Calculated properties

Formula & Space group & Case & experiment & Functional & Remark & Result \\
\hline
pseudobrookite-type Ti2MgO5 & - & (001) slab, 15.0 Å thick & - & DFT-PBEsol & - & conduction band minimum below the vacuum level 3.86 eV \\
BiSbSTe2 & - & As_{Te} (next to 3 Sb) in a sheet, 7.14% As substitution & - & DFT-PBEsol & doubtful: the k-mesh, or the interpolation on it, may be too coarse & net spin magnetic moment per cell 0.429 Bohr magnetons; maximum local spin moment 0.023 Bohr magnetons \\
Au-Cu-Sn compound Au5CuSn6 & P-3m1, no. 164 & (10-10) slab, 3.8 Å thick & - & MACE-MPA-0 (machine-learned potential) & - & surface energy per unit area 0.42 J m-2 \\
Ba2HfO4 & I4/mmm & - & - & DFT-PBE & - & lattice parameter a 4.193 Å; unit-cell edge length c 13.62 Å; density 7.170 g/cm3; average nearest-neighbor distance ⟨dNN⟩ 2.272 Å; shortest interatomic distance d_min 2.097 Å \\
rock-salt ScN & Fm-3m & (001) surface, 13.6 Å film & bulk ScN (Fm-3m): band gap = 0.9 eV & DFT-r2SCAN & - & computed energy gap 0.34 eV \\
PbGeO4 & Cmmm, no. 65 & (010) slab, 3.4 Å thick & - & DFT-PBE & - & average nearest-neighbor distance ⟨dNN⟩ 1.978 Å; slab thickness d between the centres of the outermost atoms 2.337 Å; shortest interatomic distance d_min 1.934 Å \\
L11 CuPt & R-3m, no. 166 & (10-10) slab, 6.2 Å thick & - & BLYP & - & electronic density of states near the Fermi level (within about 0.2 eV) 0.749 states/eV per atom \\
P2S3 & P-1 & - & - & PET-MAD-S 1.6+D3(BJ) (machine-learned potential) & - & softest optical mode frequency at q = 0 (negative if unstable) 16.82 1/cm \\